When Ag2MgI4 [P-42m] is calculated with PBEsol, the frequency of the lowest Γ-point optical mode (negative values denote imaginary frequencies) is 25.52 1/cm, the average ε∞ is 4.560, the orientationally averaged refractive index in the long-wavelength limit is 2.135 and the ne − no is -0.024.

We ran PBEsol on CaP4 [P21/c] and found that its frequency of the lowest Γ-point optical mode (negative values denote imaginary frequencies) is 71.77 1/cm.

We ran PBEsol on Al4P2AsSb [Pmm2] (at a pressure of 1 GPa) and found that its frequency of the lowest Γ-point optical mode (negative values denote imaginary frequencies) is 65.53 1/cm, its directionally averaged lattice thermal conductivity κL at 300 K is 28.02 W/(m K) and its isotopically pure lattice thermal conductivity κ_pure at 300 K, averaged over x, y and z is 28.39 W/(m K).

We ran PET-MAD-S 1.6 (machine-learned potential) on cubic stannous telluride (+3% axial strain in the [110] direction) and found that its frequency of the lowest Γ-point optical mode (negative values denote imaginary frequencies) is -41.95 1/cm.

In experiments on unstrained InP (cubic, F-43m), the thermal conductivity is 68 W/(m K) (300 K). We ran r2SCAN on zinc-blende indium monophosphide (+2.4% axial strain in the [110] direction) and found that its frequency of the lowest Γ-point optical mode (negative values denote imaginary frequencies) is 289.1 1/cm, its directionally averaged lattice thermal conductivity κL at 300 K is 67.56 W/(m K) and its isotopically pure lattice thermal conductivity κ_pure at 300 K, averaged over x, y and z is 68.17 W/(m K).

When Al2SiTe [I-42d] (+1.5% shear strain between [001] and [100]) is calculated with r2SCAN, the frequency of the lowest Γ-point optical mode (negative values denote imaginary frequencies) is 81.04 1/cm.

We ran PBEsol on Hf3Zr [P-6m2] and found that its frequency of the lowest Γ-point optical mode (negative values denote imaginary frequencies) is 50.30 1/cm, its ab-plane electron-phonon resistivity at 300 K is 37.09 μΩ-cm, its ρc (phonon-limited, 300 K) is 45.13 μΩ-cm, its λe-ph is 0.452 and its electron mean free path at 300 K is 4.378 nm.

We ran PBEsol on Cs3TlF4 [R3m] (under biaxial strain of +1% in the (0001) plane) and found that its frequency of the lowest Γ-point optical mode (negative values denote imaginary frequencies) is 35.54 1/cm.